First-principles data

trigonal WMoPtAl₉ (P312), Sn_Al (site 4 of 4), 1 in every 27 substituted by r2SCAN -> density of states within about 0.4 eV of the Fermi level 0.404 states/eV per atom
cubic CoPSe (P2₁3), (001) facet, 8.3 Å thick film by HSE06 -> calculated band gap 1.00 eV
monoclinic InLaSe₃ (P2₁/m) by HSE06 -> volume 29.9 Å³ per atom
trigonal AuNiBi₂ (P-3m1), Vac_Bi⁰, 36-atom simulation cell by PBEsol (remark: doubtful) -> density of states within about 0.4 eV of the Fermi level 0.517 states/eV per atom
orthorhombic TaIr (Pmma), Mg_Ir (site 1 of 2), 1 in every 12 substituted by OFR2 -> density of states within about 0.4 eV of the Fermi level 0.773 states/eV per atom
tetragonal AgZn₂InTe₄ (I-42m), Cu_Zn, 1 in every 8 substituted by PET-OMat-S (machine-learned potential) -> substitution energy 0.83 eV
trigonal CsAgTeCl₆ (P312), (11-20) facet, 6.9 Å thick film by HSE06 -> ionization potential 7.35 eV
monoclinic TiVN (P2₁/c) by r2SCAN -> lattice constant a 5.011 Å, lattice constant b 4.609 Å, lattice constant c 5.831 Å, density 5.564 g/cm³, mean distance to the nearest neighbour 2.017 Å, β of the conventional cell 90.21 °